Formula; Symmetry; Case; Method; Remark; Result
HoCrTeO6; P-31c; at 600 K; r2SCAN+U; -; "lattice thermal conductivity 5.8 W/(m K); isotopically pure lattice thermal conductivity 5.8 W/(m K); lattice thermal conductivity in 100 nm grains 4.3 W/(m K); lattice thermal diffusivity 1.8 mm²/s; isochoric heat capacity 3.12 MJ/(m³ K); heat capacity weighted anharmonic linewidth percent of frequency 1.7"
Ti8CN7; Fm-3m; at 300 K; r²SCAN; -; "cubic forces at classical thermal displacements percent of harmonic 13; four phonon percent of heat carrying phonons scattering 7"
NaHoSe2; R-3m; -; r2SCAN+rVV10; -; "rms displacement along one axis at 0 K (Na) 0.072 Å; rms displacement along one axis at 0 K (Ho) 0.035 Å; rms displacement along one axis at 0 K (Se) 0.042 Å"
Ti2FePtSb2; I-42d; at 300 K; r²SCAN; -; "median free path (heat carriers) 88 nm; median speed (heat carriers) 2.6 km/s; median lifetime (heat carriers) 28 ps"
NbSn2; Fddd; -; r²SCAN; -; "mean phonon frequency (Nb) 182 cm-1; mean phonon frequency (Sn) 104 cm-1"
CaPtSi; P213; holes; r2SCAN+SOC; The undoped crystal's own electrons and holes change the coefficient by 10 μV/K or more up to 10²¹ per cm³ at 300 K, up to 10²¹ at 600 K and up to 10²¹ at 900 K, and the second set's often at heavier doping and lower temperature too. Those values hang on the overlap, and on giving electrons and holes the same relaxation time. HSE06 gives these bands no gap; "Seebeck coefficient at 600 K (doping 1e+18 per cm³) 16 μV/K; Seebeck coefficient at 600 K (doping 1e+19 per cm³) 16 μV/K; Seebeck coefficient at 600 K (doping 1e+20 per cm³) 16 μV/K; Seebeck coefficient at 600 K (doping 1e+21 per cm³) 16 μV/K"
Ba3Al2P4; Pnma; electrons in the conduction band; r2SCAN+SOC; -; "highest power factor over relaxation time (300 K) 10 ×10¹⁰ W/(m K² s); highest power factor over relaxation time (600 K) 20 ×10¹⁰ W/(m K² s); highest power factor over relaxation time (900 K) 24 ×10¹⁰ W/(m K² s)"
FeIn(AsO4)2; I-4m2; -; r2SCAN+U and HSE06; signs depend on the cell's orientation; "piezoelectric stress coefficient (e15) -0.49 C/m²; piezoelectric stress coefficient (e31) 0.27 C/m²"
Mg2TiSnO6; R3; -; r²SCAN; -; isochoric specific heat at 298 K 0.592 J/(g K)
CsPt2Se3; R-3m; electrons in the conduction band; HSE06+SOC; -; "Seebeck coefficient at 900 K (doping 1e+18 per cm³) -636 μV/K; Seebeck coefficient at 900 K (doping 1e+19 per cm³) -438 μV/K; Seebeck coefficient at 900 K (doping 1e+20 per cm³) -245 μV/K; Seebeck coefficient at 900 K (doping 1e+21 per cm³) -80 μV/K"
Ba3Lu4O9; R3; -; r²SCAN; -; "vibrational free energy (50 K) 47 meV/atom; vibrational free energy (100 K) 44 meV/atom; vibrational free energy (200 K) 28 meV/atom; vibrational free energy (298 K) 4 meV/atom; vibrational free energy (600 K) -111 meV/atom; vibrational free energy (1000 K) -321 meV/atom"
Y2Se2S; Immm; at 600 K; r2SCAN+rVV10; -; "lattice thermal conductivity within one 100 nm grain (a) 3.8 W/(m K); lattice thermal conductivity within one 100 nm grain (b) 3.6 W/(m K); lattice thermal conductivity within one 100 nm grain (c) 1.4 W/(m K)"